DFT results

SrAu2SnS4 (C2221) | r2SCAN | calculated least direct gap 1.34 eV
ZrGeO4 (I41/a) | HSE06 | calculated least direct gap 5.90 eV | calculated band gap with spin-orbit coupling 5.74 eV
BeCr2O4 (Pnma) | HSE06 | calculated least direct gap 4.67 eV
TmBi2O4Br (P4/mmm) | HSE06 (remark: 4f levels left out) | calculated least direct gap 2.85 eV | calculated band gap with spin-orbit coupling 2.19 eV
Y2Si2O7 (P21/c) | HSE06 | calculated least direct gap 7.05 eV
NaCl-type SrSe | HSE06 | calculated least direct gap 3.74 eV | calculated band gap with spin-orbit coupling 2.95 eV | density 4.48 g/cm³ | energy above competing phases -485 meV/atom [observed: smallest direct gap = 4.47 eV (NaCl type, single crystal, 2 K, direct gap at X point), band gap = 3.81 eV (NaCl type, single crystal, 2 K, indirect, X conduction band to Gamma valence band), density = 4.54 g/cm³]
orthorhombic BaGeO3 | HSE06 | calculated least direct gap 5.50 eV | calculated band gap with spin-orbit coupling 5.44 eV
SrSi7N10 (Pc) | HSE06 | calculated least direct gap 5.58 eV